Formula; Symmetry; System; expt.; Functional; Remark; Surface energy [J/m²]
dhcp Co; P63/mmc; (0001) surface, 4.0 Å film; Co (Fm-3m): mean surface energy 2.282 J/m² (high temperature, near melting point); WC; doubtful: it includes the strain energy of another functional's geometry; 2.4
(1 1 0)-oriented ScAg2Al surface; Fm-3m; 6.9 Å thick film; -; PBEsol; -; 1.3
(0001)-oriented hcp cesium surface; -; 8.8 Å thick film; -; LDA; -; 0.1
(1 0 0)-oriented Pb4SnSe5 surface; I4/mmm; 8.8 Å thick film; -; PBE; -; 0.2
(0 1 0)-oriented aluminum oxide surface; Pnnm; 19.4 Å thick film; Al2O3 (phase not stated): mean surface energy 0.905 J/m² (polycrystal); MACE-MPA-0 (machine-learned potential); -; 1.6
(0 1 0)-oriented TaW2Ge2Si4 surface; Cm; 6.9 Å thick film; -; r2SCAN; doubtful: it includes the strain energy of another functional's geometry; 2.1
(0 0 1)-oriented palladium monosilicide surface; P4/nmm; 5.0 Å thick film; -; PBEsol; doubtful: it includes the strain energy of another functional's geometry; 1.2
GeTe; P63/mmc; (10-10) surface, 18.4 Å film; -; r2SCAN; doubtful: it includes the strain energy of another functional's geometry; 0.3